DFT results

ordered Na0.5Li0.5Ta0.5Nb0.5O3 (No. 8) / r²SCAN (remark: doubtful: it includes the strain energy of another functional's geometry) / mixing energy relative to Li2TaNbO6 and Na2TaNbO6 in the Amm2 structure 3.880 meV/atom
Hf3S4Se2 (No. 8) / LDA (remark: doubtful) / electron band mass 0.49 m₀
cadmium(II) chloride (No. 166), free-standing 2D crystal, 3-layer-thick film / rev-vdW-DF2 / E_vac − E_VBM 8.10 eV
AlGa4Sb5 (Cm) / PBEsol / V/N 28.7 Å3/atom
beta-lead monoxide, free-standing 2D crystal, 3-layer-thick film / r²SCAN / electron affinity χ 2.27 eV
CaF2-type cobalt disilicide, (110) surface plane, 9.4 Å thick film / rSCAN (remark: doubtful: it includes the strain energy of another functional's geometry) / E_surf 1.91 J m⁻²
In2AlAs2Sb (No. 44), (100) surface plane, 8.7 Å thick film / HSE06+D3(BJ) / computed band gap Eg 1.62 eV
CuSbPCl (P3m1), sheet, 1 layer / PBE+D3(BJ) (remark: doubtful) / E_vac − E_VBM 6.17 eV
fcc elemental silver / MS2 / computed band gap Eg 0.00 eV [measured: band gap = 0 eV (a metal, no gap)]
C40 niobium disilicide (No. 180), (0001) surface plane, 10.9 Å thick film / r²SCAN+rVV10 (remark: doubtful: it includes the strain energy of another functional's geometry) / E_surf 2.67 J m⁻²
gallium(II) selenide, free-standing 2D crystal / HSE06 / E_vac − E_VBM 6.30 eV
ordered Zr0.5Hf0.5S1.5Se0.5 (No. 156), As_Se, 1 of 4 replaced / PBE+D3(BJ) / lattice parameter a 3.621 Å / unit-cell parameter c 11.87 Å / doped-site bond distance d_avg, averaged over the 3 nearest neighbours 2.739 Å / relative variation of the volume per atom -0.703 %
CdZnCl2Br2 (Cm), sheet, 2 layers / PBE0@PBE / electron affinity χ 3.11 eV
ordered GaTe0.25Se0.75 (No. 156) / HSE06@PBE / computed widest DOS gap near the Fermi level EF 1.096 eV / computed HOMO-LUMO gap 1.096 eV
ordered AlP0.5As0.5 (No. 160), (11-20) surface plane, 5.9 Å thick film / PBE+D3 (remark: doubtful: it includes the strain energy of another functional's geometry) / E_surf 1.04 J m⁻²
TaSiC2 (No. 186), (10-10) surface plane, 5.6 Å thick film / PBEsol / computed band gap Eg 0.00 eV
zinc telluride (No. 186), (10-10) surface plane, 12.4 Å thick film / PBEsol / electron affinity χ 3.94 eV [measured: ZnTe (cubic, F-43m): electron affinity = 3.5 eV]
InGa5As2PSb3 (Cm) / r²SCAN (remark: doubtful: it includes the strain energy of another functional's geometry) / mixing energy relative to InGa5As3Sb3 and InGa5P3Sb3 in the Cm structure 3.254 meV/atom
ordered TaAs0.5P0.5 (No. 187), (11-20) surface plane, 5.0 Å thick film / revPBE / density of states N(E) averaged over approximately EF ± 0.2 eV 0.531 states/eV per atom
C54 TiSi2 (Fddd), (010) surface, 6.1 Å film / PBEsol / average nearest-neighbor distance 2.506 Å / distance between the top and bottom atomic planes of the slab 5.160 Å / shortest nearest-neighbor distance 2.476 Å
CdHg3I5Br3 (Pmm2) / MACE-MPA-0+D3(BJ) (machine-learned potential) / V/N 37.7 Å3/atom
In3Al2GaN6 (No. 157) / PET-OMAD-S (machine-learned potential) / V/N 13.1 Å3/atom
LiIn (No. 221) / PBEsol / density of states N(E) averaged over approximately EF ± 0.4 eV 0.312 states/eV per atom
LiSbTe2 (No. 113), (100) surface plane, 14.6 Å thick film / SevenNet-0 (machine-learned potential) / E_surf 0.15 J m⁻²
NdMn6Si5Ge (No. 183) / MACE-MPA-0 (machine-learned potential) / V/N 13.8 Å3/atom
Sn3Ge3Si4 (Imm2) / rSCAN / computed HOMO-LUMO gap 0.074 eV
C11b tungsten disilicide / PBE / density of states N(E) averaged over approximately EF ± 0.4 eV 0.137 states/eV per atom
antimony sulfide (No. 62), free-standing 2D crystal, 2-layer-thick film / HSE06@PBE / E_vac − E_VBM 5.71 eV
LiZnN (F-43m), (110) surface, 7.0 Å film / RPBE+D3 / electron affinity χ 2.22 eV
CrB-type strontium monosilicide (No. 63), (001) surface plane, 16.2 Å thick film / PBE / vacuum work function 2.76 eV
ordered W0.5Mo0.5SSe (No. 187), Se_i×, 24-atom supercell, elemental reference states / PET-OMat-S+D3(BJ) (machine-learned potential) / E_form 3.37 eV
Co3Ag3Sb2 (No. 99) / PBEsol / density of states N(E) averaged over approximately EF ± 0.4 eV 0.883 states/eV per atom / spin polarization around the Fermi energy -45.76 % / highest spin magnetic moment among all atomic sites 1.605 μ_B